compound; case; theory; remark; difference of the Ge 2p binding energy from that of gaseous GeH4 (the solid's counted from the valence band maximum of Ge, and the gas's from the vacuum level) [eV]
GeO2-on-germanium system with (111) substrate orientation; mean line of the regular Ge atoms inside the amorphous GeO2 in a stack; HSE06 ΔSCF; "one small model of the interface; includes this model's interface dipole"; -5.26